r2SCAN run on 3C-SiC (F-43m) with Sb on 6.25% of the Si sites (3.0×10²¹ cm⁻³), periodic array of neutral dopants, at the undoped r2SCAN lattice, site symmetry -43m (remark: not checked against measurements) finished: ⟨dNN⟩ around Sb = 2.060 Å, Sb off-center displacement = 0.00 Å, average bond length of the replaced host atom before doping = 1.887 Å
r2SCAN run on SiGe (F-43m) with Sb on 1.56% of the Ge sites (3.7×10²⁰ cm⁻³), ordered alloy, periodic array of neutral dopants, at the undoped r2SCAN lattice, site symmetry -43m (remark: not checked against measurements) finished: ⟨dNN⟩ around Sb = 2.571 Å, Sb off-center displacement = 0.00 Å, average bond length of the replaced host atom before doping = 2.402 Å
r2SCAN run on antimony-doped Si₃Ge (P-4m2) containing 2.5×10²⁰ cm⁻³ of substitutional Sb_Ge (2.08% of that sublattice), ordered alloy, periodic array of neutral dopants, at the undoped r2SCAN lattice, site symmetry -42m (remark: not checked against measurements) finished: ⟨dNN⟩ around Sb = 2.566 Å, Sb off-center displacement = 0.00 Å, average bond length of the replaced host atom before doping = 2.396 Å
r2SCAN run on bulk SiGe (F-43m) in which Sb substitutes for 6.25% of the Ge (N_Sb = 1.5×10²¹ cm⁻³), ordered alloy, periodic array of neutral dopants, at the undoped r2SCAN lattice, site symmetry -43m (remark: not checked against measurements) finished: ⟨dNN⟩ around Sb = 2.568 Å, Sb off-center displacement = 0.00 Å, average bond length of the replaced host atom before doping = 2.402 Å